Calculated properties

DFT-PBE gives TiAl(11-20) in P-6m2, no. 187 (t_film = 8.5 Å) (remark: doubtful: it includes the strain energy of another functional's geometry) a surface energy of 1.50 J/m2.
DFT-PBE predicts that Pt₂Cu₃(10-11) in R-3m, no. 166 (t_film = 4.6 Å) (remark: doubtful: it includes the strain energy of another functional's geometry) has a surface energy of 2.05 J/m2.
MACE-MPA-0 (machine-learned potential) gives the (10-10) surface of wurtzite AlN in P63mc (13.5 Å film) a surface energy of 2.01 J/m2.
DFT-PBE predicts that the (11-20) surface of w-BN in P63mc (6.4 Å film) has an electron affinity of 2.86 eV. Experimentally, BN (cubic, F-43m) has an electron affinity of -0.3 eV.